{"compound": "alpha-cristobalite SiO2 (101) surface carrying 4.9 × 10¹⁴ single silanols/cm²", "system": "band of the Si-O stretch of OH bonded to Si (mixed with the motion of the slab's own bonds; one mode per cell) at the reacting site after the step O-Hf(C5H5)(NMe2)2* → O-HfH(C5H5)(NMe2)* + MeN=CH2 (earlier: HfCp(NMe2)3 binds at O-H and loses NMe2 as HNMe2), 1.6 nm² supercell", "method": "r2SCAN+rVV10", "remark": "the product may have lower forms", "mean length of the stretching bonds [Å]": 1.628, "Cartesian force constant between the bond's two atoms (along the bond) [eV/Å²]": 26.2, "share of the named motion in the band [%]": 70}